{"compound": "NiCl2(10-14)", "system": "reaction NiI* + Cl* → Ni vacancy + NiClI(g) at a top Ni atom (originally bonded to 5 Cl), 1.44 nm² cell", "method": "r²SCAN+rVV10", "remark": "not checked against measurements", "etch product desorption energy [eV]": 3.34}
{"compound": "NiF2 (110) surface", "system": "reaction NiCl* + F* → Ni vacancy + NiFCl(g) at a top Ni atom (originally bonded to 5 F), periodic surface cell, 1.20 nm² in area", "method": "rev-vdW-DF2//r²SCAN+rVV10", "remark": "not checked against measurements; a state may be metastable; its electronic state is in doubt", "etch product desorption energy [eV]": 3.68}
{"compound": "adsorbate-free In2O3(111) (bixbyite)", "system": "reaction In(hfac)3* + 3 H* (on O) → In vacancy holding 3 H + In(hfac)3(g) at a top In atom (originally bonded to 5 O), periodic surface cell, 1.78 nm² in area", "method": "r²SCAN+rVV10", "remark": "not checked against measurements; a state may be metastable; crowded by its periodic images", "etch product desorption energy [eV]": 4.06}
{"compound": "β-ZrF4(-111) surface", "system": "reaction Zr(NMe2)* + 3 F* → Zr vacancy + ZrF3(NMe2)(g) at a top Zr atom (originally bonded to 6 F), periodic surface cell, 1.80 nm² in area", "method": "ωB97M-V//r²SCAN+rVV10", "remark": "not checked against measurements", "etch product desorption energy [eV]": 3.07}
{"compound": "GaF3(01-12) (6-fold coordinated site)", "system": "reaction Ga(CH3)* + 2 F* → Ga vacancy + GaF2(CH3)(g) at a top Ga atom (originally bonded to 6 F), periodic surface cell, 2.01 nm² in area", "method": "rev-vdW-DF2//r²SCAN+rVV10", "remark": "not checked against measurements; a state may be metastable", "etch product desorption energy [eV]": 3.42}
{"compound": "ScF3(100) at its fivefold site", "system": "reaction Sc(acac)2* + F* → Sc vacancy + ScF(acac)2(g) at a top Sc atom (originally bonded to 5 F), 1.62 nm² cell", "method": "RPBE//r²SCAN+rVV10", "remark": "not checked against measurements; a state may be metastable; crowded by its periodic images; the vacancy's form may be peculiar to r2SCAN+rVV10", "etch product desorption energy [eV]": 2.39}
{"compound": "fluorinated β-Ga2O3(010), with 11.6 F per nm²", "system": "reaction Ga(CH3)* + 2 F* → Ga vacancy + GaF2(CH3)(g) at a top Ga atom (originally bonded to 3 F and 2 O), 1.37 nm² cell", "method": "rev-vdW-DF2//r²SCAN+rVV10", "remark": "not checked against measurements; the surface is metastable, as it has a lower form", "etch product desorption energy [eV]": 3.69}
{"compound": "fluorinated anatase TiO2(101), with 10.3 F per nm²", "system": "reaction Ti(hfac)4* → Ti vacancy + Ti(hfac)4(g) at a top Ti atom (originally bonded to 4 O and 2 F), periodic surface cell, 1.16 nm² in area", "method": "ωB97M-V//r²SCAN+rVV10", "remark": "not checked against measurements; crowded by its periodic images", "etch product desorption energy [eV]": 2.44}
{"compound": "HfF4 (amorphous)", "system": "reaction HfBr4* → Hf vacancy + HfBr4(g) at a top Hf atom (originally bonded to 6 F), periodic surface cell, 1.39 nm² in area", "method": "ωB97M-V//r²SCAN+rVV10", "remark": "not checked against measurements; a state may be metastable; one site of one small amorphous model", "etch product desorption energy [eV]": 2.09}
{"compound": "MgCl2 (10-14) surface", "system": "reaction Mg(THF)* + 2 Cl* → Mg vacancy + MgCl2(THF)(g) at a top Mg atom (originally bonded to 5 Cl), periodic surface cell, 1.56 nm² in area", "method": "r²SCAN+rVV10", "remark": "not checked against measurements", "etch product desorption energy [eV]": 3.21}
{"compound": "α-AlF3(01-12) with one added AlF3 unit", "system": "reaction AlH2* + F* → AlH2F(g) at the added Al atom (originally bonded to 5 F), 1.92 nm² cell", "method": "RPBE//r²SCAN+rVV10", "remark": "not checked against measurements; a state may be metastable", "etch product desorption energy [eV]": 1.55}
{"compound": "amorphous HfO2 with 6.7 F per nm²", "system": "reaction Hf(hfac)2* + 2 F* → Hf vacancy + HfF2(hfac)2(g) at a top Hf atom (originally bonded to 5 F and 1 O), 1.19 nm² cell", "method": "r²SCAN+rVV10", "remark": "not checked against measurements; crowded by its periodic images; one patch of a glass that a learned potential made; the surface is metastable, as it has a lower form", "etch product desorption energy [eV]": 4.55}
{"compound": "InF3 (01-12) surface", "system": "reaction InCl3* → In vacancy + InCl3(g) at a top In atom (originally bonded to 6 F), periodic surface cell, 1.17 nm² in area", "method": "HSE06-D3(BJ)//r²SCAN+rVV10", "remark": "not checked against measurements; a state may be metastable", "etch product desorption energy [eV]": 3.33}
{"compound": "FeCl2 (10-14) surface", "system": "reaction FeH* + Cl* → Fe vacancy + FeHCl(g) at a top Fe atom (originally bonded to 5 Cl), periodic surface cell, 1.50 nm² in area", "method": "RPBE//r²SCAN+rVV10", "remark": "not checked against measurements; a structure isn't fully relaxed; includes a rearrangement of the surface; its electronic state is in doubt; the vacancy's form may be peculiar to r2SCAN+rVV10", "etch product desorption energy [eV]": 0.83}
{"compound": "β-ZrF4(100) surface", "system": "reaction Zr(hfac)3* + F* → Zr vacancy + ZrF(hfac)3(g) at a top Zr atom (originally bonded to 6 F), periodic surface cell, 1.54 nm² in area", "method": "r²SCAN+rVV10", "remark": "not checked against measurements; a state may be metastable; crowded by its periodic images", "etch product desorption energy [eV]": 3.30}
{"compound": "Ru(0001) with an adatom", "system": "reaction Ru(CO)4* → Ru(CO)4(g) at the added Ru atom (originally bonded to 3 Ru), 1.57 nm² cell", "method": "RPBE//r²SCAN+rVV10", "remark": "not checked against measurements; a state may be metastable; its electronic state is in doubt", "etch product desorption energy [eV]": 1.74}